MgZnSn2O6 (R3) | HSE06@PBE | calculated band-gap energy: 3.51 eV
KBe2BO3H2 (R32) | DFT (PBE) | volume per atom: 11.8 A^3/atom
K2IBr (P4/mmm) | LAK | volume per atom: 40.0 A^3/atom
NbWO4 (Cmmm), (001) biaxial strain, ε = +1.2% | DFT (PBE) | unit cell dimension a: 7.122 Å | unit-cell edge length b: 7.186 Å | unit cell dimension c: 2.774 Å | ρ: 7.972 g/cc | average nearest-neighbor distance ⟨d_NN⟩: 2.026 Å | d_min(W–first shell): 1.988 Å